Formula	Case	Theory	Remark	Result
amorphous Ga-Zn oxide (Ga:Zn = 5:1)	O atom (neighbours Ga at 1.81 Å (which has 4 O), Ga at 1.82 Å (4 O), Zn at 2.07 Å (4 O); 3.41 Å from the defect) at an O vacancy (charge 0; the missing O was bonded to 2 Ga and 1 Zn; nearest metals Ga at 1.2 Å, Ga at 1.6 Å, Zn at 2.5 Å, Ga at 3.1 Å and Ga at 3.3 Å)	r²SCAN ΔSCF	not checked against measurements; a learned potential made the glass	XPS chemical shift ΔE<sub>b</sub> of the O 1s level relative to its mean in the defect-free film -0.35 eV
amorphous In-Ga-Zn oxide (In:Ga:Zn = 4:2:3)	O atom (of those within 4 Å) whose 1s level changes most at an O vacancy holding one H (charge -1; with two electrons trapped on metals)	r²SCAN ΔSCF	not checked against measurements; a learned potential made the glass; without the cell's charged background, about 0.2 eV higher per unit of positive charge; most sites may ionize in a larger cell; some sites include a lasting rearrangement of the glass; most sites are probably less stable than at charge +1	site-averaged O 1s CLS (23 sites, site BE minus mean O BE in the defect-free film) -0.48 eV; minimum ΔE<sub>B</sub>(O 1s) over 23 sites, referenced to the mean for O in the defect-free film -1.69 eV; O 1s chemical shift with respect to the average O 1s binding energy in the defect-free film, highest of 23 sites 0.60 eV; O 1s XPS binding-energy shift from the element's average in the defect-free film (mean over the 3 sites with a bonding environment of 2 In, 1 Ga and 1 Zn) -0.20 eV; O 1s core-level shift (CLS) averaged over the 5 sites with 3 In as bonded neighbours and referenced to the mean O binding energy in the defect-free film -0.94 eV; O 1s XPS binding-energy shift from the element's average in the defect-free film (mean over the 3 sites with a bonding environment of 1 In, 1 Ga and 1 Zn) -0.48 eV
amorphous In-Zn oxide (In:Zn = 2:1)	O atom (of a hydroxyl; neighbours In at 2.25 Å (which has 6 O), In at 2.29 Å (6 O), In at 2.30 Å (6 O); H at 0.983 Å; 0.98 Å from the defect) at interstitial H (charge +1; as a hydroxyl; nearest metals Zn at 2.4 Å, In at 2.5 Å, In at 2.6 Å, In at 2.7 Å and Zn at 2.8 Å)	LAK ΔSCF on r²SCAN geometries	a learned potential made the glass; without the cell's charged background, about 0.2 eV higher per unit of positive charge	XPS chemical shift ΔE<sub>b</sub> of the O 1s level relative to its mean in the defect-free film 1.93 eV
amorphous HfO<sub>2</sub> sandwiched between Ti<sub>3</sub>AlC(001) electrodes	O atom (bonded to 4 Hf at 2.03 to 2.46 Å; 3.2 Å from the defect's centre; 4.5 Å into the amorphous HfO2 from the electrode's outer plane) at Cl on O's site (1.9 Å into the amorphous HfO2 from the electrode's outer plane) in a stack	LAK ΔSCF on r²SCAN geometries	atoms' shifts narrowly missed their lab check; one small model of the interface; the stack's own moments are left out; the shift's zero is unsure by a few tenths of an eV	shift in the oxygen 1s core-electron binding energy from its mean between 3 and 5.5 Å from the metal in defect-free amorphous HfO<sub>2</sub> -0.20 eV
amorphous Al2O3 on amorphous In3GaZn2O8	O atom (bonded to 1 W at 1.78 Å and 1 Zn at 2.15 Å with an angle of 102°; bonded to the added W; 6.3 Å into the amorphous In3GaZn2O8 from the other interface) at W on In's site with added H (charge +3; spin moment 1 μB; 7.0 Å into the amorphous In3GaZn2O8 from the interface) in a stack	HSE06 ΔSCF	atoms' shifts narrowly missed their lab check; one small model of the interface; the mean of any spin-split line; includes a wider rearrangement of the stack	oxygen 1s binding energy minus its average over the interior of the amorphous In<sub>3</sub>GaZn<sub>2</sub>O<sub>8</sub> lacking the defect 1.10 eV
amorphous In-Ga-Zn oxide (In:Ga:Zn = 2:1:1)	O atom (neighbours Ga at 1.80 Å (which has 4 O), Ga at 1.89 Å (5 O), In at 2.13 Å (6 O); 3.46 Å from the defect) at an O vacancy holding one H (charge +1; as H on metal; the missing O was bonded to 1 In, 2 Ga and 1 Zn; nearest metals Ga at 1.8 Å, Zn at 1.8 Å, In at 2.2 Å, Ga at 2.9 Å and In at 3.7 Å)	HSE06 ΔSCF on r²SCAN geometries	not checked against measurements; a learned potential made the glass; without the cell's charged background, about 0.2 eV higher per unit of positive charge	XPS chemical shift ΔE<sub>b</sub> of the O 1s level relative to its mean in the defect-free film -0.31 eV
hydroxylated α-Al2O3(0001), with 15.3 bridging OH per nm²	O atom (in a molecule with no bond to the surface; bonded to C and Ir; one of 6 alike) of intact adsorbed Ir(acac)3, coverage 0.73 per nm²	r²SCAN ΔSCF on r²SCAN+rVV10 geometries	not checked against measurements	core-level O 1s binding-energy shift (relative to O bonded to C and Ir in gaseous Ir(acac)3) -0.44 eV; initial-state part of the O 1s shift (relative to O bonded to C and Ir in gaseous Ir(acac)3) 0.10 eV; final-state (screening) part of the O 1s shift (relative to O bonded to C and Ir in gaseous Ir(acac)3) -0.54 eV